We ran DD-PBE0 on HSE06 geometries on P on Ga's site in zinc-blende GaP [F-43m] (charge -1, spin 1/2, about C3v symmetry, nucleus: P with 1 P at 2.29 Å and 3 Ga at 2.35 to 2.36 Å, 2.29 Å from the atom with the most spin, mean of 3 alike) (remark: the isotropic part lacks core polarization) and found that its isotropic ³¹P hyperfine coupling a is 177 MHz and its axial ³¹P hyperfine coupling b (A∥ = a + 2b) is 36.6 MHz.